[r2SCAN+D3(BJ)] Sb2As2Te3 in Pm: volume per atom = 28.8 A^3/atom